Formula  Symmetry  Functional  Surface energy [J/m²]
tetragonal Sc-W-Ru compound Sc3WRu4(210) surface  P4/mmm  DFT-r2SCAN  2.52